Computed values

According to DFT-PBEsol, Hf diffusion along the Σ11 (113)[1-10] symmetric tilt grain boundary in fcc Rh (remark: the same calculation in r2SCAN missed its lab check) has a segregation energy relative to the most stable site in bulk Rh (negative = favourable) of -0.27 eV.